Simulation summary

[HISS] tetragonal Hf5CdSi4 (space group P4/m, no. 83), middle pair: density of states within about 0.4 eV of the Fermi level = 0.304 states/eV per atom
[DFT-HSE06] trigonal PdNi5 (space group P-3m1, no. 164): calculated band gap = 0.00 eV
[HISS+SOC] trigonal MgYAl4 (space group P-3m1, no. 164), Sn substitutional on Mg, 1 in 6: density of states within about 0.4 eV of the Fermi level = 0.372 states/eV per atom
[optB88-vdW] monoclinic Mg3Lu4Co2 (space group P2/m, no. 10) (remark: doubtful: it includes the strain energy of another functional's geometry): formation energy = -0.19 eV per atom
[DFT-r2SCAN] rhombohedral Sc4RhPd2Ga (space group R-3m, no. 166), Cu substitutional on Pd, 1 in 8: density of states within about 0.4 eV of the Fermi level = 0.555 states/eV per atom
[r²SCAN+rVV10] rhombohedral double perovskite Ba2BiTaO6, Ni substitutional on Bi, 1 in 4 (remark: doubtful: it includes the strain energy of another functional's geometry): substitution energy = 0.62 eV
[r²SCAN+SOC] tetragonal PdAu6 (space group P4/mmm, no. 123): density of states within about 0.4 eV of the Fermi level = 0.294 states/eV per atom
[HISS] tetragonal InGaTe2 (space group I4/mcm, no. 140), (101) surface, 10.4 Å film: calculated smallest direct gap = 0.877 eV
[PET-MAD-S 1.6 (machine-learned potential)] trigonal RhPd2In6 (space group P-3m1, no. 164): bulk modulus = 88 GPa
[vdW-DF2] orthorhombic HfTiGe4 (space group Amm2, no. 38), (010) surface, 5.6 Å film (remark: doubtful: the cells may differ in a second way, such as a distortion that only some of them made, so their differences needn't come from the stated change): work function = 4.69 eV
[vdW-DF2] rhombohedral Ti2Fe3As2 (space group R3m, no. 160), Y substitutional on Ti (13-fold site), 7.14% Y: calculated widest gap near the Fermi level = 0.483 eV, calculated gap between filled and empty levels = 0.000 eV
[r²SCAN+D3(BJ)] Pt4S3Te5 (space group P3m1), neutral S vacancy (site 2 of 3), 36-atom cell: density of states within about 0.4 eV of the Fermi level = 0.365 states/eV per atom
[DFT-PBEsol] zircon-type holmium orthovanadate: magnetic moment = 0.67 μB per atom
[r²SCAN+D3(BJ)-ATM] orthorhombic Ca6Zn5Sn (space group Immm, no. 71), neutral Zn vacancy defect (site 2 of 3), 24-atom cell: density of states within about 0.4 eV of the Fermi level = 0.514 states/eV per atom
[DFT-r2SCAN] orthorhombic Pd2B (space group Pnnm, no. 58), Cu substitutional on Pd, 1 in 16: density of states within about 0.4 eV of the Fermi level = 0.252 states/eV per atom
[DFT-r2SCAN] rhombohedral NaBS2 (sodium metathioborate) (space group R-3c, no. 167), Pb substitutional on Na, 8.33% Pb: lattice constant a = 15.09 Å, lattice constant c = 7.502 Å, mean distance from the doped site to its 6 nearest neighbours = 3.047 Å, change in volume per atom = 0.694 %
[PET-OMAD-S (machine-learned potential)] orthorhombic Ti3TaC3 (space group Cmcm, no. 63): formation energy = -0.83 eV per atom
[DFT-r2SCAN] tetragonal ZrBi (space group P4/nmm, no. 129), (101) surface, 13.4 Å film: surface energy = 1.07 J/m²
[DFT-HSE06] ZB gallium arsenide, Cu substitutional on Ga, 1 in 16: calculated widest gap near the Fermi level = 1.121 eV, calculated gap between filled and empty levels = 0.000 eV; vs experiment: undoped GaAs (F-43m): band gap = 1.43 eV (bulk)
[DFT-PBEsol] Bi2O2S (space group Pnnm): calculated smallest direct gap = 1.102 eV
[DFT-PBEsol] Rh2AuIn (space group P4/mmm): formation energy = -0.14 eV per atom
[HSE06+D3(BJ)] In7GaSe8 (space group Cm), sheet, 1 layer: electron effective mass = 0.19 electron masses
[DFT-PBEsol] MgSn2Sb2 (space group Cmc21) (remark: without LO-TO splitting): highest zone-center phonon = 205 cm⁻¹
[PET-MAD-S 1.6 (machine-learned potential)] tetragonal La2Cu3GaGe4 (space group P-4m2, no. 115), neutral Cu antisite on the Ge site (site 1 of 3), 30-atom cell, from the pure elements: formation energy = 0.46 eV
[DFT-PBEsol] monoclinic SrAgCrTe3 (space group P2_1/m, no. 11), (010) surface, 8.4 Å film: largest spin moment on one atom = 3.136 μB
[DFT (LDA)] WCrB (space group Pnma): density of states within about 0.4 eV of the Fermi level = 0.686 states/eV per atom
[DFT-PBEsol] rhombohedral Fe (iron) (space group R-3m, no. 166): calculated band gap = 0.00 eV; vs experiment: Fe (phase not stated): band gap = 0 eV (a metal, no gap)
[r²SCAN+SOC] orthorhombic Si2CSn (space group Fmm2, no. 42), (100) surface, 5.5 Å film: ionization energy = 4.92 eV
[rev-vdW-DF2] trigonal BaSbAs (space group P3m1, no. 156), (11-20) surface, 9.6 Å film: calculated band gap = 0.00 eV
[MACE-MPA-0 (machine-learned potential)] tetragonal W2Ag2CuAl3 (space group P4mm, no. 99), neutral Cu antisite on the W site (next to 4 Ag and 8 Al), 32-atom cell, from the pure elements: formation energy = -0.91 eV
[BLYP] rhombohedral LaYS2 (space group R-3m, no. 166) (remark: doubtful: it includes the strain energy of another functional's geometry): formation energy = -2.15 eV per atom
[AM05] monoclinic Rb3FeO3 (space group C2/m, no. 12): largest spin moment on one atom = 3.607 μB